Calculated properties

| compound | space group | theory | remark | magnetization M [μB/atom] |
|---|---|---|---|---|
| triclinic calcium titanium vanadium nitride (Ca<sub>3</sub>Ti<sub>2</sub>VN<sub>6</sub>) | P-1 | DFT-r2SCAN | - | 0.00 |
| CuMgMnPtSe4 | P4/nmm | r2SCAN+rVV10 | - | 0.00 |
| Mn2Ir2Al | I4/mmm | DFT-r2SCAN | - | 0.00 |
| monoclinic NiGaSbS<sub>4</sub> | P2/m | r2SCAN+rVV10 | - | 0.00 |
| monoclinic bismuth niobium oxide (BiNbO<sub>5</sub>) | P2<sub>1</sub>/c | r2SCAN+rVV10 | - | 0.00 |
| tetragonal iron aluminum boride (Fe<sub>5</sub>AlB<sub>2</sub>) | I4/mcm | DFT-r2SCAN | - | 1.43 |
| PdTa2O6 | Immm | r2SCAN+rVV10 | - | 0.00 |
| Ru7C | P21 | DFT-r2SCAN | - | 0.00 |
| monoclinic copper nickel chromium oxide (CuNi<sub>2</sub>CrO<sub>6</sub>) | P2<sub>1</sub>/m | r2SCAN+U | - | 0.05 |
| tetragonal AgGa<sub>4</sub>P<sub>3</sub>Se<sub>2</sub> | I-4m2 | r2SCAN+rVV10 | - | 0.00 |
| Li2Y2Sn2Mo9O24 | R3m | r2SCAN+rVV10 | - | 0.00 |
| orthorhombic NiSnSb<sub>2</sub>S<sub>6</sub> | Pnnm | r2SCAN+rVV10 | - | 0.00 |
| B2 MgAu | Pm-3m | DFT-r2SCAN | - | 0.00 |
| tetragonal intermetallic ScTaCo<sub>4</sub>Al<sub>2</sub> | P4/mmm | DFT-r2SCAN | - | 0.00 |
| tetragonal iron oxide (FeO<sub>2</sub>) | P4<sub>2</sub>/mnm | r2SCANh | - | 0.00 |
| LaRhB | P4/nmm | DFT-r2SCAN | the magnetic order is undecided | 0.18 |